Calculated properties

ZnMgC$_{4}$N$_{4}$S$_{4}$ (space group I$\bar{4}$, #82)
functional: r²SCAN0
mean atomic volume: 21.9 Å³/atom

RhCsS$_{2}$ (space group R$\bar{3}$m, #166)
functional: PET-MAD-S 1.6 (machine-learned potential)
enthalpy of formation: -0.91 eV per atom

AlSiCN (space group P3m1, #156), at 8 GPa
functional: TASK
calculated minimum direct band gap: 5.866 eV

YCoH6 (space group R-3m)
functional: vdW-DF2
remark: without LO-TO splitting
highest Γ-point phonon frequency: 1923 cm^-1